A Ga atom (bonded to 4 O; 3.83 Å from the defect) at an O vacancy holding one H (charge -1; as H on metal; the missing O was bonded to 2 In and 1 Zn; nearest metals In at 1.8 Å, In at 1.9 Å, Zn at 2.2 Å, Ga at 3.3 Å and Zn at 3.5 Å) in InGaZnO4 quenched into the amorphous state at 3 K ps⁻¹ was studied in r²SCAN (remark: such values missed their lab check; a learned potential made the glass; it may ionize in a larger cell; metals trap two of the electrons, and in HSE06 such forms are almost never as stable as charge +1), where its C_Q(⁷¹Ga) equals -26.1 MHz and its EFG asymmetry parameter η equals 0.76.

Within r²SCAN, an O atom (bonded to 2 In and 2 Zn; 3.59 Å from the defect) at interstitial H (charge +1; as a hydroxyl; nearest metals Zn at 2.4 Å, Ga at 2.6 Å, Zn at 2.6 Å, Zn at 2.7 Å and In at 2.8 Å) in amorphous InGaZnO_x (In/Ga/Zn molar ratio 5/1/6) (remark: such values missed their lab check; a learned potential made the glass) is found to have a ¹⁷O QCC (C_Q) of 1.80 MHz and an EFG asymmetry parameter η of 0.68.

The V_O-N_O complex in zircon (ZrSiO4) (charge state 0, total spin 1/2, point group approx. Cs) was studied in DD-PBE0 on HSE06 geometries (remark: this charge is never the stable one), where its total spin-up minus spin-down population of the N atoms equals 0.11 electrons, its total spin-up minus spin-down population of the O atoms equals 0.24 electrons, its total spin-up minus spin-down population of the Si atoms equals 0.46 electrons and its total spin-up minus spin-down population of the Zr atoms equals 0.20 electrons.

Within ωB97M-V/SMD//B3LYP-D4, Mo–N bond scission by HF(aq) in the MoO2(OH)-NHMoO2OH cluster model of an oxidized Mo nitride surface (3 additional explicit water molecules, 1 M etchant, pathway in which the metal first binds the incoming group) (remark: this method missed its lab check; the change with temperature is unreliable; the metal has fewer neighbors than in many solids, so may react far more easily than its film; the metal may hold too few waters; ωB97M-V's barriers on metals are below measured ones; forms with a further bridge, which can be much lower, were left out) is found to have a Gibbs energy of activation at 80 °C taken as the largest increase from the reactants or any preceding minimum of 20.6 kJ mol⁻¹ and a log10 of the per-bond transition state theory rate in s⁻¹ at 80 °C in 1 M etchant of 9.8.